First-principles data

r2SCAN+rVV10 run on a-Na2Si2O5, reaction Na-O + H2O → Na-OH + H-O of one molecule with one Na-O bond, at one 2.23 Å bond picked as typical, with the attacked Na bonded to 5 O, and the leaving O to 1 Si and 3 Na at angles of 97°, 97° and 134° to the bond, with the molecule beside it, before it reacts (remark: a learned potential made the glass; other bonds change too) finished: Bader charge of the attacked Na = 0.87 e, Bader charge of the leaving O = -1.61 e, Bader charge of the molecule's O = -1.35 e, Bader charge of the transferred H = 0.61 e